First-principles data

Compound, System, Theory, Remark, Result
wurtzite-type AlN with ytterbium substituted on 8.33% of the cation sites, "fully relaxed, single Al₄₄Yb₄N₄₈ SQS", r²SCAN, -, "open-circuit LA velocity along c, vL^D 9.42 km s⁻¹"
O-vacancy defect in a-In-Ga-Zn-O of metal composition In:Ga:Zn = 4:1:1 (atomic), "electron chemical potential at the CBM, ½O₂ as the reservoir", HSE, a learned potential made the glass; not checked against measurements, "standard deviation among samples of the formation energy at the energetically most favorable site, charge +2 0.34 eV; standard deviation among samples of the formation energy at the energetically most favorable site, charge 0 0.14 eV"
gas-phase dissociative ionization e⁻ + Hf(iPr)Cl3 → Hf(iPr)Cl2 + Cl⁺ + 2 e⁻, -, B2GP-PLYP-D3(BJ)//ωB97X-D3(BJ), not checked against measurements, "Eth (thermochemical, 0 K) 18.42 eV"
amorphous Ta₂O₅ surface bearing 4.7 OH groups per nm², "reaction O-[C5H13O2Si]* + MoO2Cl2 → O-MoOCl2(O[C5H13O2Si])* at a full inhibitor layer of trimethoxy(propyl)silane (bound by Si(nPr)(OMe)3 + H* → SiC5H13O2* + CH4O; 1.6 per nm²), at a gas pressure of 10 Pa, in a 1.27 nm² simulation cell", transition-state theory on ωB97M-V//r2SCAN+rVV10, not checked against measurements; one patch of a glass that a learned potential made; the slab has a lower form; with estimated vibrations, "lg(k/s⁻¹) for the reaction starting from the adsorbed state, 400 °C 1.1"